Simulation summary

Calculations on the reaction Si2H6* → 2 SiH3* on Si-terminated C54-TiSi2(111) precovered with 4.4 CH3CH(CH3)O per nm² (surface cell area 1.36 nm²) with optB88-vdW//rev-vdW-DF2 (remark: the same calculation in rev-vdW-DF2 missed its lab check on clean surfaces' barriers; the layer has a lower arrangement that the search missed; the surface itself rearranges; counts from the reactant's rearranged layer; the top may be too high, as its layer is in a higher form than the reactant's; the search may have missed a lower arrangement of the layer; only an estimate, as no saddle converged) yield an energy of the transition state relative to the gas-phase reactant of 1.30 eV. With HSE06 on r2SCAN geometries, we obtain for an O atom (bonded to 1 Ga and 2 Zn; 2.92 Å from the defect) at interstitial H (charge -1; as H on metal; nearest metals Zn at 1.7 Å, In at 1.8 Å, Zn at 2.6 Å, Ga at 3.2 Å and Zn at 3.2 Å) in amorphous 1:1:4 indium-gallium-zinc oxide (remark: such values missed their lab check; a learned potential made the glass; usually not the lowest form at this charge) a quadrupole coupling C_Q of ¹⁷O of 5.36 MHz. Calculations on the reaction 1/2 Br2(g) → Br(surface) on Br-covered Cu(111) at a coverage of 1.5 Br atoms/nm², starting from the clean surface (0.66 nm² surface cell) with RPBE//r2SCAN+rVV10 (remark: r2SCAN+rVV10 missed its lab check) yield a mean reaction energy (from zero up to this coverage) of -1.32 eV. With rev-vdW-DF2, we obtain for CCH2OH adsorbed on the Ir(111) surface a net Bader charge on the adsorbate of -0.26 e, a work function change on adsorption (one adsorbate per 1.03 nm²) of -0.06 eV and a highest harmonic wavenumber of the adsorbate of 3583 cm-1. Calculations on ZrO2:Te (Pca2₁, Te on 12.5% of cation sites) (zero stress, single Zr28Te4O64 SQS cell, homogeneous polarization switching with polar and spacer layers interchanged) with DFT-LDA (remark: the same calculation in r2SCAN+rVV10 missed its lab check; real films switch at far lower fields) yield an intrinsic coercive field from the path's steepest slope (forward) of 22.4 MV/cm and an intrinsic coercive field from the path's steepest slope (backward) of 19.1 MV/cm. With HSE06 on r2SCAN geometries (VASP), we obtain for interstitial Ar at the (111) extrinsic stacking fault in germanium (Ge) (space group Fd-3m) (charge q = 0, vs. its ground-state bulk site) (remark: not checked against measurements) a site energy (0.4 Å from the fault's middle, beside 4 Ge) of 0.013 eV and a site energy (3.3 Å from the fault's middle, beside 6 Ge) of -1.423 eV. Calculations on an H atom (of a hydroxyl; nearest O at 1.014 and 1.59 Å; its O has Zn at 2.02 Å (which has 4 O), In at 2.13 Å (5 O), In at 2.52 Å (6 O)) at interstitial H (charge +1; as a hydroxyl; nearest metals Zn at 2.5 Å, In at 2.5 Å, Ga at 2.6 Å, Zn at 2.7 Å and Zn at 3.0 Å) in amorphous 5:1:6 indium-gallium-zinc oxide with HSE06 on r2SCAN geometries (remark: such values missed their lab check, which had only other elements; a learned potential made the glass; includes a lasting rearrangement of the glass) yield a quadrupole coupling C_Q of ²H of 0.161 MHz and a field-gradient asymmetry η of 0.07. With DFT (r2SCAN), we obtain for a Zn atom (with a share of the trapped electrons; neighbours O at 1.89 and 1.95 Å; nearest metal Ga at 2.34 Å; 2.74 Å from the defect) at interstitial H (charge -1; as a hydroxyl; nearest metals Ga at 2.4 Å, Zn at 2.5 Å, Ga at 2.5 Å, Zn at 2.7 Å and Zn at 2.8 Å) in amorphous InGaZnO4 cooled from the melt at 3 K/ps (remark: a learned potential made the glass; it may ionize in a larger cell; metals trap two of the electrons, and in HSE06 such forms are almost never as stable as charge +1; includes a lasting rearrangement of the glass) a gain of s electrons in the atom's sphere (relative to the same atom without the defect) of 0.16. With HSE06 on r2SCAN geometries, we obtain for germanium on the gallium sublattice at a threading edge dislocation with b = 1/3⟨11-20⟩ in gallium mononitride (GaN) (space group P6_3mc) (Burgers vector 1/3⟨11-20⟩, line along [0001], glide plane (1-100), core structure: 5/7 ring, one defect per 10.4 Å of line) (remark: the same calculation in r2SCAN missed its lab check in Si) a binding energy to the dislocation (positive if they attract, charge +1) of 0.83 eV. Calculations on the point defect Co_i in m-hafnium(IV) oxide (M_tot = 1 μ_B at q = +2, M_tot = 2 μ_B at q = +1) with DFT (r2SCAN) (remark: a lower electronic state was found; such energies were too low in their lab check) yield a vertical emission energy if radiative (electron capture at charge +2) of 1.06 eV and a vertical photoionization energy (electron release from charge +1) of 3.42 eV. With ωB97M-V//ωB97X-D3(BJ), we obtain for the gas-phase dissociative electron attachment e⁻ + Mg(iPr)Cl → MgCl⁻ + iPr (remark: not checked against measurements) a thermochemical threshold energy at 0 K of 0.62 eV. With r2SCAN+rVV10, we obtain for BuSH adsorbed on α-cristobalite SiO2(101) with 4.9 single silanols per nm² (undissociated, 0.61 molecules/nm²) a net Bader charge on the adsorbate of 0.05 e and a vacuum level shift on adsorption of -0.26 eV. Calculations on gaseous AlCl(NHMe) (name: chloro(methylamido)aluminium) with binary-encounter-Bethe (BEB) theory on Hartree-Fock orbitals with an ωB97M-V threshold (remark: not checked against measurements) yield an electron-impact ionization rate coefficient (Maxwellian electrons, kT = 2 eV) of 4.9e-16 m³/s, an electron-impact ionization rate coefficient (Maxwellian electrons, kT = 3 eV) of 3.2e-15 m³/s, an electron-impact ionization rate coefficient (Maxwellian electrons, kT = 5 eV) of 1.8e-14 m³/s and an electron-impact ionization rate coefficient (Maxwellian electrons, kT = 10 eV) of 8.6e-14 m³/s. With RPBE//rev-vdW-DF2, we obtain for SiIN(C(CH3)(NCH(CH3)2))(CH(CH3)2) on Si-terminated NiSi2(111) (remark: the same calculation in rev-vdW-DF2 missed its lab check) a formation energy (against CH4(g), NH3(g), SiH4(g), HI(g) and H2(g)) of 8.19 eV. With rev-vdW-DF2, we obtain for the dissociation of adsorbed cyclo[CH(SiCl3)CHCHCHCH] into adsorbed Cp and SiCl3 on Si-terminated IrSi(011) (lattice parameters b < a < c) a Si-C distance in the transition state (breaking bond) of 2.59 Å, a magnitude of the transition state's imaginary frequency (rigid slab) of 121 cm-1, a net Bader charge on the adsorbate in the transition state of -1.27 e and a zero-point correction to the forward barrier of -0.10 eV. With hybrid DFT (HSE06), we obtain for monoclinic P21/c Hf0.5Zr0.5O2 with 12.5% cation-site Sm doping and 3.12% of O sites vacant for charge compensation (0 GPa, Hf14Zr14Sm4O62 quasirandom supercell, single configuration) a mean static permittivity (at fixed strain) of 18.4, a lowest principal static permittivity (at fixed strain) of 16.0, a middle principal static permittivity (at fixed strain) of 18.8 and a highest principal static permittivity (at fixed strain) of 20.4. Calculations on the aqueous cleavage of the Sn-O bond of Sn(OH)3-OZn(OH)(H2O)2 (a cluster model of an oxide of In, Ga, Zn or Sn, such as IGZO or ITO) by F⁻ (3 extra explicit H2O, [etchant] = 1 M, incoming ligand coordinates to the metal first) with PBE0-D3(BJ)/SMD//B3LYP-D4 (remark: this method missed its lab check; includes the metal's uptake of water; the metal may hold too few waters; forms with a further bridge, which can be much lower, were left out) yield a Gibbs energy of the reactant complex relative to the separated reactants (25 °C) of -77.4 kJ/mol, a Gibbs energy of the first transition state relative to the separated reactants (Sn-F forms, 25 °C) of -40.0 kJ/mol, a Gibbs energy of the intermediate relative to the separated reactants (with the bond whole and a new group other than water on the metal, 25 °C) of -88.6 kJ/mol, a Gibbs energy of the second transition state relative to the separated reactants (Sn-O breaks, 25 °C) of -38.8 kJ/mol and a Gibbs energy of the product complex relative to the separated reactants (25 °C) of -76.5 kJ/mol. Calculations on an O atom (bonded to 2 In and 2 Zn; 2.47 Å from the defect) (the lower in coupling of 2 such) at interstitial H (charge -1; as H on metal; nearest metals Zn at 1.7 Å, Zn at 1.8 Å, In at 2.8 Å, Zn at 2.9 Å and Zn at 3.1 Å) in amorphous indium zinc oxide with an atomic In:Zn ratio of 1:1 with DFT (r2SCAN) (remark: such values missed their lab check; a learned potential made the glass; usually not the lowest form at this charge) yield a quadrupole coupling C_Q of ¹⁷O of 1.48 MHz and a field-gradient asymmetry η of 0.80. Calculations on an O atom (bonded to 3 Ga; 3.12 Å from the defect) at interstitial H (charge -1; as a hydroxyl; nearest metals Ga at 2.4 Å, Zn at 2.7 Å, Ga at 2.9 Å, In at 3.1 Å and In at 3.2 Å) in amorphous In-Ga-Zn oxide (In:Ga:Zn = 1:3:2) with DFT (r2SCAN) (remark: not checked against measurements; a learned potential made the glass; metals trap two of the electrons, and in HSE06 such forms are almost never as stable as charge +1; includes a lasting rearrangement of the glass; without the cell's charged background, about 0.2 eV higher per unit of positive charge; with the core hole its sign may differ) yield an initial-state O 1s binding-energy shift (relative to its element's mean in the defect-free film) of 0.56 eV and an initial-state O 1s binding-energy shift (relative to the same atom without the defect) of -0.18 eV. With PBE0-D3(BJ)//ωB97X-D3(BJ), we obtain for the gas-phase electron-impact dissociative ionization e + Re(O)H → ReH⁺ + O + 2e (remark: not checked against measurements; includes a large, rough spin-orbit shift; a ground state's spin is unsure) a thermochemical threshold energy at 0 K of 13.59 eV. With PBE0-D3(BJ)/SMD//B3LYP-D4 with no outer waters, we obtain for the aqueous conversion of [GeCl2(OH)2(H2O)] (trigonal bipyramidal, singlet) to [GeCl2(OH)2] (tetrahedral, singlet) (H₂O(l) used to balance the equation) (remark: not checked against measurements) a standard Gibbs energy change at 25 °C of -21.6 kJ/mol. With DFT (r2SCAN), we obtain for a Ga atom (neighbours O at 1.82, 1.83, 1.91 and 2.21 Å; nearest metal Zn at 3.02 Å; 1.85 Å from the defect) at an O vacancy (charge +1; the missing O was bonded to 1 Ga and 2 Zn; nearest metals Zn at 1.8 Å, Ga at 1.8 Å, Ga at 2.8 Å, Zn at 2.9 Å and Zn at 3.4 Å) in amorphous In-Ga-Zn oxide (In:Ga:Zn = 1:3:6) (remark: not checked against measurements; a learned potential made the glass; it may ionize in a larger cell; this method's Ga and In couplings were 30 to 70% too small in two measured radicals; the isotropic part lacks core polarization; this form is never the stable one in HSE06) an isotropic ⁶⁹Ga hyperfine coupling of 819 MHz, a principal ⁶⁹Ga hyperfine value (smallest in size) of 783 MHz, a principal ⁶⁹Ga hyperfine value (middle in size) of 784 MHz and a principal ⁶⁹Ga hyperfine value (largest in size) of 889 MHz. Calculations on the point defect N_i in ordered In0.75Al0.25As (space group P-43m) (ordered alloy) with DD-RSH-CAM (remark: a lower state may be missing; this method missed its lab check) yield a highest stable charge of 1 e and a lowest stable charge of -1 e. With rev-vdW-DF2, we obtain for solid Ga2(C10H22N2O2)(iPr)4 (C10H22N2O2 has SMILES CC(C)(C)N([O-])CCN([O-])C(C)(C)C) (P21/c phase, molecular solid, 4 formula units in each primitive cell) (remark: this method missed its lab check on differences between like compounds; this functional's sublimation energies depend on the pseudopotentials) a static sublimation energy (no vibrations) of 144.4 kJ/mol, a sublimation enthalpy at 298 K (estimated as the static energy minus 2RT) of 139.4 kJ/mol, an energy to separate the crystal into unrelaxed molecules of 152.3 kJ/mol and an energy change of a free molecule on relaxing from its shape in the crystal of -7.9 kJ/mol.